Calculated properties

Compound; Symmetry; Case; Method; Remark; Result
aqueous HF/acetic acid etch step that breaks the Si-O bond of the SiO₂ model cluster Si(OH)₃-OSi(OH)₃; -; extra explicit H2O: 3, etchant: 1 mol/L, preassociated, mechanism: associative; ωB97M-V/C-PCM//B3LYP-D4; this method missed its lab check; "Gibbs energy of the reactant complex relative to the separated reactants (25 °C) 13.8 kJ/mol; Gibbs energy of the first transition state relative to the separated reactants (Si-F forms, 25 °C) 58.4 kJ/mol; Gibbs energy of the first intermediate relative to the separated reactants (adduct, 25 °C) 34.2 kJ/mol; Gibbs energy of the second transition state relative to the separated reactants (H transfer, 25 °C) 37.6 kJ/mol; Gibbs energy of the second intermediate relative to the separated reactants (adduct, 25 °C) 30.7 kJ/mol; Gibbs energy of the third transition state relative to the separated reactants (Si-O breaks, 25 °C) 42.9 kJ/mol"
cubic ZrN; Fm-3m, cubic; vacancy-assisted aluminum migration, substitutional on the N site, paired with a N vacancy, chemical potentials limited by the elemental phases or spontaneous vacancy formation, competing compounds neglected; optB86b-vdW on r2SCAN geometries; "the same calculation in r2SCAN missed its lab check; diffusion in real samples may be far faster"; "activation energy of diffusion with equilibrium vacancies (Zr-rich) 2.32 eV; activation energy of diffusion with equilibrium vacancies (N-rich) 5.14 eV"
thermal ALD of IrAl on Al/Ir-terminated IrAl(110) from IrCp(CO)2, then Al(CH3)3; -; doses: 10 Pa for 2 s then 100 Pa for 10 s, with 5 s purges; a mean-field microkinetic model on RPBE//rev-vdW-DF2 (worse than guessing on published processes); "this model missed its lab check; the model has no sink for the precursor's carbon, so any that stays limits growth; no growth of IrAl, with solid C favoured; that may be false, as this functional puts deposition too far uphill"; "net Al growth per cycle (100 °C) 0.00 atoms/nm²; net Ir growth per cycle (100 °C) 0.00 atoms/nm²; net Al growth per cycle (200 °C) 0.00 atoms/nm²; net Ir growth per cycle (200 °C) 0.00 atoms/nm²; net Al growth per cycle (300 °C) 0.00 atoms/nm²; net Ir growth per cycle (300 °C) 0.00 atoms/nm²"
amorphous indium gallium zinc oxide with an atomic ratio of In:Ga:Zn = 4:1:1; -; In atom (bonded to 6 O at 2.08 to 2.30 Å), pristine structure from quench run 1; r²SCAN; "such values missed their lab check, which had only other elements; a learned potential made the glass"; "quadrupole coupling C_Q of ¹¹⁵In -194 MHz; field-gradient asymmetry η 0.46"
reaction S(O)H₂(g) + e⁻ → H₂S(g) + O⁻(g); -; -; ωB97M-V//ωB97X-D3(BJ); not checked against measurements; thermochemical threshold energy at 0 K 1.27 eV
amorphous In-Ga-Zn oxide (In:Ga:Zn = 2:2:1); -; "O atom (bonded to 1 In and 2 Ga; 3.12 Å from the defect) at interstitial H (charge +1; as a hydroxyl; nearest metals Ga at 2.4 Å, In at 2.6 Å, In at 2.7 Å, In at 3.0 Å and Ga at 3.3 Å)"; LAK on r2SCAN geometries; "such values missed their lab check; a learned potential made the glass; includes a lasting rearrangement of the glass"; quadrupole coupling C_Q of ¹⁷O 5.06 MHz
gaseous ZrI3; -; name: zirconium triiodide; B2GP-PLYP-D3(BJ)//ωB97X-D3(BJ); "not checked against measurements; a ground state's spin is unsure"; adiabatic electron affinity 1.67 eV
gas-phase reaction AlH2(vinyl) → AlH3 + C2H2; -; -; PBE0-D3(BJ); not checked against measurements; "reaction enthalpy at 298 K 204.5 kJ/mol; reaction entropy at 298 K and 1 bar 119 J/(mol K)"
gas-phase reaction AlMe2(NHEt) → AlHMe2 + HN=CHMe; -; -; r2SCAN-D4//PBE0-D3(BJ); not checked against measurements; reaction enthalpy at 298 K 188.9 kJ/mol
HfZrO4; Pc; vacancy of O next to interstitial H, polar orthorhombic phase, Hf and Zr in alternate (001) planes, charge +1, on the O site with 2 Hf at 2.04 to 2.14 Å and 1 Zr at 2.17 Å; r²SCAN; the H fills the vacancy; "Bader charge of O (mean over 2 atoms 2.8 Å from the defect's centre) -1.33 e; Bader charge of O (one atom 2.9 Å from the defect's centre) -1.32 e; Bader charge of O (one atom 3.0 Å from the defect's centre) -1.32 e; Bader charge of O (one atom 3.1 Å from the defect's centre) -1.34 e; Bader charge of Zr (one atom 3.2 Å from the defect's centre) 2.67 e; Bader charge of O (one atom 3.4 Å from the defect's centre) -1.33 e"
gas-phase protolysis Ni(CH2CHCH2)Cp + HCOOH → Ni(CH2CHCH2)(HCOO) + CpH; -; -; transition-state theory with Eckart tunneling on ωB97M-V//ωB97X-D3(BJ); "this method missed its lab check on rates; part of the path wasn't followed, so the barrier may be higher"; "log10 of the rate constant in cm³ molecule⁻¹ s⁻¹ (100 °C, high-pressure limit) -23.1; log10 of the rate constant in cm³ molecule⁻¹ s⁻¹ (200 °C, high-pressure limit) -21.4; log10 of the rate constant in cm³ molecule⁻¹ s⁻¹ (300 °C, high-pressure limit) -20.3; log10 of the rate constant in cm³ molecule⁻¹ s⁻¹ (400 °C, high-pressure limit) -19.4"
gas-phase reaction BCl2(SH) → BCl2 + SH; -; -; a collision-limit estimate on CCSD(T)//PBE0-D3(BJ); not checked against measurements; "log10 of an upper bound on the high-pressure rate constant in s⁻¹ (200 °C) -29.8; log10 of an upper bound on the high-pressure rate constant in s⁻¹ (300 °C) -21.5; log10 of an upper bound on the high-pressure rate constant in s⁻¹ (400 °C) -15.7"
amorphous Al₂O₃ surface bearing 7.2 OH groups per nm²; -; "reaction C2H2N3* + H2 → triazole + H* at a full inhibitor layer of 1,2,4-triazole (bound by triazole + OH* → C2H2N3* + H2O; 2.7 per nm²), 1.11 nm² surface unit cell"; ωB97M-V//r2SCAN+rVV10; "r2SCAN+rVV10 missed its lab check on layers' densities and losses; one patch of a glass that a learned potential made; the slab has a lower form"; "activation barrier (from the adsorbed state) 2.88 eV; transition-state energy (relative to the separated reactants) 2.79 eV; reaction energy (from the separated reactants to the adsorbed products) 1.94 eV; reaction energy (from the separated reactants to the separated products) 2.83 eV; desorption energy of the gaseous product 0.89 eV"
B2 MgRh; -; no grain boundaries, completely diffuse surface scattering, orientation average; r2SCAN + SOC + a Boltzmann size-effect model; "not checked against measurements; its bulk resistivity comes from a calculation that missed its lab check"; "thin-film resistivity at 295 K (5 nm thick) 11.4 μΩ cm; thin-film resistivity at 295 K (10 nm thick) 8.10 μΩ cm; thin-film resistivity at 295 K (20 nm thick) 6.25 μΩ cm; thin-film resistivity at 295 K (50 nm thick) 5.08 μΩ cm"
bare NiSi(010), in the setting Pnma, whose b is the shortest axis; -; "O atom (in C3H5O; bonded to C, and to Si of the surface; accepting an H bond from O) of reacted EtCOOH (split into C3H5O (on Ni and Si) and OH (on Si)), coverage 0.89 per nm²"; r2SCAN on r2SCAN+rVV10 geometries; "the thin slab distorts; the surface is metastable, as it has a lower form; other products may be lower"; "Bader charge of O (ground state) -1.38 e; Bader charge of O (with the core hole, counting its charge) -0.85 e; adsorbate's gain of Bader electrons with the core hole (which overstates the charge transfer) 0.67"
monoclinic InGaZnO₄; P2/m, monoclinic; N_O-V_Zn complex, cation-ordered structure, lowest-energy configuration for each charge state; HSE06; "the supercell may bias an open shell's anisotropy; not checked against measurements"; "change in formation energy at a hydrostatic volume change of -1.5% (charge -2, Fermi level at the valence band top) 14 meV; change in formation energy at a hydrostatic volume change of +1.5% (charge -2, Fermi level at the valence band top) -38 meV; change in formation energy at -2% biaxial strain in the (001) plane (charge -2, Fermi level at the valence band top) 302 meV; change in formation energy at +2% biaxial strain in the (001) plane (charge -2, Fermi level at the valence band top) -349 meV; change in formation energy at -1% strain under uniaxial stress along [100] (charge -2, Fermi level at the valence band top) 42 meV; change in formation energy at +1% strain under uniaxial stress along [100] (charge -2, Fermi level at the valence band top) -46 meV"